Calculated properties

Within DFT (r2SCAN), Ga2SiGeO6 (P31m) is found to have an electron effective mass of 0.33 m_e.

Within HSEsol, the CrPd3Au (110) surface (C2/c, no. 15) (slab thickness = 8.6 Å) (remark: not the ground state) is found to have a calculated band gap Eg of 0.0 eV.

Within DFT (r2SCAN), the CaAg2GaS4 (100) surface (I-42m, no. 121) (slab thickness = 13.6 Å) is found to have an electronic DOS in a window of about ±0.2 eV centered on the Fermi energy of 0.370 states/eV per atom.

Within r²SCAN+SOC, TaMo4S10 (Cm, no. 8) (remark: doubtful: it includes the strain energy of another functional's geometry) is found to have a formation energy per atom of -1.0 eV per atom.

Within DFT (PBEsol), the neutral Te_Se defect (3-fold site) in Ge8SSe2Te5 (Pm, no. 6) (relative to the pure elements, supercell of 32 atoms) is found to have a formation enthalpy of 0.3 eV.

The Mg_Ti defect in Cu3Au-type TiPt3 (substitution level 1/8) was studied in DFT (PBEsol) (remark: doubtful), where its substitution energy E_sub equals 0.1 eV.

The (0001) surface of Fe6Ga (R-3m) (17.1 Å film) was studied in hybrid DFT (HSE06) (remark: doubtful: it includes the strain energy of another functional's geometry), where its specific surface energy equals 2.5 J m⁻².

Li10Ga2SeS7 (Cm, no. 8) (near configuration) was studied in DFT (PBEsol), where its calculated largest gap near EF equals 2.596 eV and its calculated HOMO-LUMO gap equals 2.596 eV.

Mn substituting for Ru in La5Ru3Al2 (I213) (1 in 12) was studied in r²SCAN+rVV10 (remark: doubtful: it includes the strain energy of another functional's geometry), where its substitution energy E_sub equals 1.4 eV.

Within DFT (PBEsol), the H_O defect in Sr4Bi2O (P2_1/m, no. 11) (substitution level 1/4) is found to have a total magnetic moment per cell of 0.926 μB and a maximum local spin moment of 0.011 μB.

HfZrSbAs (P-3m1, no. 164) was studied in DFT (PBEsol) (remark: without LO-TO splitting), where its highest optical phonon frequency at Γ equals 270 cm^-1.

Within hybrid DFT (HSE06), Cu3CoSe4 (P-43m, no. 215) (remark: doubtful: it includes the strain energy of another functional's geometry) is found to have a formation energy per atom of -0.2 eV per atom.

The neutral V_Sr defect in Sr2Rh4PdSb3 (P-4m2, no. 115) (relative to the pure elements, supercell of 30 atoms) was studied in PET-OMAD-S (machine-learned potential), where its formation enthalpy equals 3.4 eV.

the ordered AlP0.5As0.5 (100) surface (Pmn2_1, no. 31) (slab thickness = 9.8 Å) was studied in PBEsol+D3(BJ) (remark: doubtful: it includes the strain energy of another functional's geometry), where its specific surface energy equals 1.1 J m⁻².

Within PET-OMat-S (machine-learned potential), the neutral V_Al defect (site 5 of 5) in Pt2Cu4Al9 (R3, no. 146) (relative to the pure elements, supercell of 30 atoms) is found to have a formation enthalpy of 1.4 eV.

Within DFT (r2SCAN), the Pd_Al defect (12-fold site) in epsilon-Fe5Al8 (substitution level 1/16) (remark: doubtful) is found to have a total magnetic moment per cell of 18.82 μB.